Simulation summary

formula; system; method; remark; q_B(reacting O, TS) [e]; q_B(reacting H, TS) [e]; q_B(reacting Si, TS) [e]; q_B(reacting N, TS) [e]
α-quartz SiO2(0001) with 9.7 geminal silanols per nm²; reaction O-H* + SiH3(NiPr2) → O-SiH3* + HNiPr2 (first ligand exchange), 1.44 nm² cell; r2SCAN+rVV10; the saddle covers only part of the step; -1.54; 0.57; 2.88; -1.44